DFT results

Task: estimate the r2SCAN meta-GGA result for zincblende carborundum (remark: doubtful: it includes the strain energy of another functional's geometry).
Answer: energy difference ΔE with respect to the R3m phase -0.18 meV atom⁻¹